Calculated properties

Q: What does DFT-HSE06 give for Cr2(SO4)3 in R-3?
A: The computed band gap is 4.79 eV.